DFT results

Compound; Symmetry; Case; Theory; Calculated energy gap [eV]; experiment
wurtzite CdSe; P63mc; -; HSEsol; 1.60; band gap = 1.73 eV (wurtzite)
Ge₃SiO₈; No. 10; +0.8% equibiaxial strain in (010); GW (G₀W₀@PBE); 4.21; -
MnO; No. 166; -; PBE0; 3.62; MnO (manganosite, Fm-3m): band gap = 3.6 eV
Li4I3Cl; Pm-3m; -; HSE06; 5.36; -